LaAlSiS5 (Pna21) was studied in r2SCAN+rVV10, where its density equals 3.44 g/cm³, its energy above competing phases equals 32 meV/atom and its cohesive energy equals 5.00 eV/atom.
Within r2SCAN+rVV10, GeSeS3 (P1, no. 1) is found to have a density of 3.28 g/cm³, an energy above competing phases of 19 meV/atom and a cohesive energy of 3.42 eV/atom.
Within r2SCAN meta-GGA, V2O5 (Imm2, no. 44) is found to have a density of 3.38 g/cm³, an energy above competing phases of 9 meV/atom and a cohesive energy of 5.81 eV/atom. As measured, V2O5 (Pmmn) has a cohesive energy of 5.6292 eV per atom (0 K). As measured, V2O5 (orthorhombic, Pmmn) has a density of 3.36 g/cm³.
Within r2SCAN meta-GGA, AlNiCo3Si3 (Pm, no. 6) is found to have a density of 6.12 g/cm³, an energy above competing phases of 151 meV/atom, a cohesive energy of 4.93 eV/atom and a states at Fermi level of 0.20 per eV per atom.